Simulation summary

r²SCAN predicts that Cs₃Sn₂Sb₂Br (Fmmm) has a position of the strongest Raman peak above 50 cm⁻¹ of 114 cm^-1, a dS/dΩ of the strongest Raman line with ω > 50 cm⁻¹ of 6134.1 10⁻⁹ per cm and steradian, a total Raman efficiency S_tot for shifts above 50 cm⁻¹ without LO lines of 13253.1 10⁻⁹ per cm and steradian, an area of the most intense Raman band as a percentage of the total spectral area of 46 % and a maximum phonon frequency ω_max at the Gamma point (no NAC) of 213 cm^-1.
r2SCAN+U predicts that SrNiCo₂O₆ (C2/m) has a position of the strongest Raman peak above 50 cm⁻¹ of 603 cm^-1, a dS/dΩ of the strongest Raman line with ω > 50 cm⁻¹ of 10258.6 10⁻⁹ per cm and steradian, a total Raman efficiency S_tot for shifts above 50 cm⁻¹ without LO lines of 15951.3 10⁻⁹ per cm and steradian, an area of the strongest Raman peak normalized to the total area above 50 cm⁻¹ (LO phonons omitted) of 64 % and a maximum phonon frequency ω_max at the Gamma point (no NAC) of 658 cm^-1.